First-principles data

## trigonal Sn3GeS2Se6 [P3m1], -1.6% biaxial strain in the (0001) plane
r2SCAN+D3(BJ) results
lowest ω_opt(Γ) (< 0 if imaginary): 15.33 1/cm

## orthorhombic CdHg2ZnTeS3 [Amm2], +2.25% shear strain between [010] and [001]
r²SCAN results
avg. NN distance rNN: 2.485 angstrom
shortest S–neighbor distance in the first coordination shell: 2.329 angstrom
longest S bond length in the first coordination shell: 2.610 angstrom